a free-standing (011) film of 8 cation layers cut from polar orthorhombic (Pca21) HfO2, polar axis c, 1×2 cell, with 1 × (OH⁻ added on the positive face and H⁺ added on the negative face) per 74 Å² cell by one-shot HSE06 on r²SCAN+rVV10 orbitals and geometries (remark: not checked against measurements; sensitive to the arrangement of H; the k-mesh can miss a band edge) → ionization energy at the positive polar face 6.13 eV, IE of the P⁻ face 6.65 eV, electron affinity (positive polarization face) 2.00 eV, electron affinity (EA) on the face with negative polarisation charge 2.52 eV, calculated bandgap energy (counting any surface states) 4.13 eV
a free-standing (101) film of 8 cation layers cut from polar orthorhombic (Pca21) ZrO2, polar axis c, with 4 H2O taken up on each face and 1 × (H⁺ taken off on the positive face and H⁺ added on the negative face) per 37 Å² cell by r²SCAN+rVV10 (remark: the same calculation in HSE06 missed its lab check; some molecules are loosely bound and turn easily; sensitive to the arrangement of H; the k-mesh can miss a band edge) → bulk-referenced IP on the positive side of the polarization 6.41 eV, ionisation energy from the bulk band edge (polarisation's negative face) 5.11 eV